First-principles data

DFT-r2SCAN gives ZnO:Nb (P6₃mc) with [Nb] = 5.9×10²⁰ cm⁻³ (1.39% of Zn sites) (neutral dopant superlattice, lattice fixed at the undoped r2SCAN value, Cs site, without SOC) (remark: not checked against measurements; another form is close in energy, and other methods may prefer it) a mean energy of the lowest majority-spin Nb d level in the conduction band above the valence band edge of 1.89 eV, an E_min(Nb d, majority spin, CB) − E_VBM of 1.87 eV, a top of the lowest Nb d level for majority spin inside the conduction band, VBM-referenced of 1.90 eV, an electron occupancy of the lowest spin-up (majority) Nb d level in the conduction band of 100 % and a Nb weight of the lowest majority-spin Nb d level in the conduction band of 73 %.